Simulation summary

scalar-relativistic CCSD(T) run on isolated neutral He–Ne atom pair, energies in the center-of-mass system, classical scattering by the repulsive branch of the lowest state identified (remark: the same calculation in r2SCAN missed its lab check on noble gases' repulsion below 80 eV) finished: transport cross section at 100 eV = 0.805 Å², transport cross section at 300 eV = 0.311 Å², transport cross section at 1000 eV = 0.101 Å², transport cross section at 3000 eV = 0.0279 Å²
r²SCAN run on non-crystalline In–Ga–Zn oxide with [In]:[Ga]:[Zn] = 4:2:3, O atom (bonded to 2 In and 2 Zn; 3.63 Å from the defect) at an O vacancy (charge +2; the missing O was bonded to 2 In, 1 Ga and 1 Zn; nearest metals Zn at 2.0 Å, In at 2.3 Å, In at 2.4 Å, Ga at 2.5 Å and Ga at 2.7 Å) (remark: such values missed their lab check; a learned potential made the glass; the sign means little, as η is near 1) finished: ¹⁷O quadrupolar coupling constant C_Q = 2.93 MHz, electric-field-gradient (EFG) asymmetry η = 0.95
HSE06//r2SCAN+rVV10 run on HCl/a-InGaZnO4 (coverage 7.7 nm⁻², clean starting surface), reaction HCl(g) → HCl(surface, split or whole), lateral cell area of 1.16 nm² (remark: not checked against measurements; a rebuilt layer, which a real surface needn't reach; one patch of a glass that a learned potential made) finished: average ΔE of reaction over the coverage range from zero to the present coverage = -1.51 eV, incremental reaction energy, averaged from 6.0 per nm² up to this coverage = -1.06 eV
r2SCAN+rVV10 run on single Cu adatom on W(110) with 0.25 ML Pt substituted into the top layer (remark: this method missed its lab check on metal adatoms; the added element's arrangement is assumed) finished: E_ads (vs. isolated atom, negative = bound) = -3.879 eV
rev-vdW-DF2 run on β-Si3N4(0001) with 6.0 NH2/nm² and 6.0 NH/nm², band of the symmetric N-H stretch of weakly hydrogen-bonded NH2 bonded to Si (one mode per cell) at the reacting site before the step N-H* + SiH2I2 → N-SiH2I* + HI, lateral cell size 1.5 nm² finished: average length of the stretching bonds = 1.021 Å
ωB97M-V without VV10//ωB97X-D3(BJ) run on gaseous C5F12, name: perfluoropentane finished: electric dipole moment = 0.09 D, mean static electronic polarizability ⟨α⟩ = 10.8 Å3
PBE0-D3(BJ)//ωB97X-D3(BJ) run on gas-phase reaction Si(CH3)3(OCH3) + cyclo[CH2SiH2CH2SiH2] → Si(CH3)3(CH2SiH2CH2SiH2OCH3), second reactant: a molecular model of a carbosilane ring of two Si; surface modeled: a low-k organosilicate (remark: not checked against measurements) finished: enthalpy change of the reaction at 298 K = -86.2 kJ mol⁻¹
r2SCAN with a full core hole run on non-crystalline In–Ga–Zn oxide with [In]:[Ga]:[Zn] = 2:1:2, O atom (neighbours In at 2.03 Å (which has 4 O), In at 2.12 Å (5 O), In at 2.25 Å (5 O), In at 2.30 Å (6 O); 1.85 Å from the defect) at an O vacancy (charge +2; the missing O was bonded to 2 In and 1 Zn; nearest metals In at 2.3 Å, In at 2.4 Å, Zn at 2.8 Å, In at 2.8 Å and In at 3.1 Å) (remark: such values missed their lab check; a learned potential made the glass) finished: change in oxygen K-edge X-ray absorption onset energy from that of the same atom without the defect = 0.18 eV, O K-edge absorption centroid shift relative to the same atom without the defect = 0.06 eV
r²SCAN run on non-crystalline In–Ga–Zn oxide with [In]:[Ga]:[Zn] = 1:1:2, O atom (neighbours Zn at 1.95 Å (which has 4 O), In at 2.18 Å (4 O), In at 2.19 Å (6 O), In at 2.23 Å (5 O); 2.85 Å from the defect) at an O vacancy (charge +1; the missing O was bonded to 2 In and 2 Zn; nearest metals Zn at 1.9 Å, In at 2.0 Å, In at 2.5 Å, Zn at 3.0 Å and Ga at 3.4 Å) (remark: a learned potential made the glass; this form is never the stable one in HSE06) finished: s-channel spin population in the atom's projector augmented-wave sphere = 0.006 electrons, α minus β p-electron population in the atom's PAW sphere = 0.049 electrons
HSE06 on r2SCAN+rVV10 geometries run on vacuum-separated HfO2 (011) slab containing 8 cation planes and constructed from the non-centrosymmetric orthorhombic structure (space group Pca2_1), polar c axis, F⁻ adsorption on the positive face and F-for-O substitution on the negative face, 2 of each per 37 Å² surface cell (remark: not checked against measurements) finished: energy of the parent bulk crystal relative to the bulk monoclinic (P21/c) phase = 72.4 meV per cation
detailed balance with unit sticking on optB88-vdW//rev-vdW-DF2 run on SiCl3I on MnP-type RhSi(011), Si-terminated, in the b < a < c axis setting (remark: the same calculation in rev-vdW-DF2 missed its lab check on binding energies) finished: log10(k_des/s⁻¹) at 200 °C = 9.2, log10(k_des/s⁻¹) at 300 °C = 10.4, log10(k_des/s⁻¹) at 400 °C = 11.2
CCSD(T)//ωB97X-D3(BJ) run on vapor-phase Si(SH)4 splitting into neutral Si(SH)3 and SH fragments (remark: not checked against measurements) finished: dissociation energy at 0 K = 3.70 eV
optB88-vdW//rev-vdW-DF2 run on CH3OH* dissociation to CH3O* + H* on the IrAl(110) surface exposing both Al and Ir (remark: not checked against measurements) finished: reaction energy relative to isolated adsorbed species, without coadsorbate interactions = -0.69 eV
r²SCAN run on non-crystalline In–Ga–Zn oxide with [In]:[Ga]:[Zn] = 10:1:1, In atom (bonded to 5 O; 3.22 Å from the defect) at interstitial H (charge -1; as a hydroxyl; nearest metals In at 2.6 Å, In at 2.6 Å, In at 2.8 Å, In at 2.9 Å and In at 3.0 Å) (remark: not checked against measurements; a learned potential made the glass; it may ionize in a larger cell; metals trap two of the electrons, and in HSE06 such forms are almost never as stable as charge +1; includes a lasting rearrangement of the glass; without the cell's charged background, about 0.2 eV higher per unit of positive charge; with the core hole its sign may differ) finished: In 1s binding energy shift in the initial-state approximation, relative to the In mean in the pristine film = 0.07 eV, ΔEB(In 1s, initial state) with respect to the same site in the defect-free cell = 0.21 eV
PBE0-D3(BJ)//ωB97X-D3(BJ) run on gas-phase reaction e + GeH → Ge⁺ + H + 2e (remark: not checked against measurements) finished: thermodynamic threshold energy at 0 K = 10.56 eV
r²SCAN run on an interstitial O2 molecule in amorphous In-Ga-Zn oxide (In:Ga:Zn = 1:4:1), at a site beside a void where it rests at charge 0 as a triplet O2 molecule, with O bonded to Zn at 2.44 Å, and O bonded to no metal (remark: a learned potential made the glass; not checked against measurements, and a related check on crystals missed; one site in one model) finished: U_eff = -0.45 eV
transition-state theory on HSE06-D3(BJ)//r2SCAN+rVV10 run on amorphous Si2N2O surface model with NH2, OH and NH groups at respective areal densities of 1.7, 3.4 and 3.4 nm⁻², reaction O-H* + HfCl4 → O-HfCl3* + HCl at a full inhibitor layer of (dimethylamino)trimethylsilane (bound by SiMe3(NMe2) + H* → SiC3H9* + C2H7N; 2.5 per nm²), less one molecule per cell,, 1.18 nm² supercell, gas pressure 10 Pa (remark: not checked against measurements; its edge-sharing tetrahedra may be unusually reactive; no saddle was found; one patch of a glass that a learned potential made; the products lie above the transition state; the slab has a lower form; with estimated vibrations) finished: log10(net TOF / s⁻¹) at 150 °C, without competing reactions = 4.2, log10(net TOF / s⁻¹) at 250 °C, without competing reactions = 4.1, log10(net TOF / s⁻¹) at 350 °C, without competing reactions = 3.8
r2SCAN on r2SCAN+rVV10 geometries run on BPSG with an atomic ratio B:P:Si = 3:2:14 (modeled as Si28B6P4O75), reaction Si-O + H2 → Si-H + H-O of one molecule with one Si-O bond, for one 1.61 Å Si–O bond chosen for its low-energy transition state, attacked Si coordinated by 4 O, leaving O by 2 Si, Si–O–Si angle 149° (remark: not checked against measurements; the glass is a bond-switching model) finished: encounter complex energy relative to the infinitely separated molecule and glass = 0.22 eV
rev-vdW-DF2 run on RuO3 on CO/Ru(0001) at a precoverage of 7.9 CO/nm², simulation cell of 1.02 nm² in the surface plane finished: net Bader charge of the adsorbate = -1.01 e, ΔΦ (after minus before adsorption) = 0.14 eV, highest harmonic vibrational frequency of the adsorbate = 713 cm-1
RPBE//r2SCAN+rVV10 run on Cl-covered Al(111) at a coverage of 3.6 Cl atoms/nm², starting from the clean surface, reaction Cl(g) → Cl(surface), lateral cell area of 0.83 nm² (remark: r2SCAN+rVV10 missed its lab check; a rebuilt layer, which a real surface needn't reach) finished: average ΔE of reaction over the coverage range from zero to the present coverage = -3.09 eV
ωB97M-V//ωB97X-D3(BJ) run on the gas-phase dissociation Ge(OH)(OiPr)⁻ → Ge(OH) + OiPr⁻ (remark: not checked against measurements) finished: dissociation energy (T = 0 K) = 2.44 eV
ωB97M-V//r2SCAN+rVV10 run on β-ZrF4(100) bearing one additional ZrF4 unit, reaction Zr* + pyridine(g) → Zr(py)* (py = pyridine) at the added Zr atom (originally bonded to 6 F), lateral cell area of 1.54 nm² (remark: not checked against measurements) finished: ΔE of ligand uptake = -1.71 eV
HSE run on interfacial Si dangling bond (O₂Si back-bonds) at the Si(001)/SiO2 interface, structural model 2, 0.9 Å into the a-SiO2 from interface 1 (remark: one site in one model; one charge is only metastable; the defect moves or rebonds away from this site; a nearby site is lower; a lower state of another sort isn't counted; this method missed its lab check) finished: Et − Ev (+1/-1), a-SiO2 = 5.30 eV, CTL (+1/-1) depth below the a-SiO2 CBM = 2.18 eV
r²SCAN run on a-InGaO (In:Ga = 3:1), In atom (with a share of the trapped electrons; neighbours O at 2.15, 2.21, 2.32, 2.44 and 2.62 Å; nearest metal Ga at 2.66 Å; 1.79 Å from the defect) at an O vacancy (charge 0; the missing O was bonded to 3 In and 1 Ga; nearest metals Ga at 1.5 Å, In at 1.8 Å, In at 2.4 Å, In at 3.3 Å and Ga at 3.3 Å) (remark: a learned potential made the glass) finished: s-electron gain inside the atomic sphere vs. the same atom with no defect = 0.12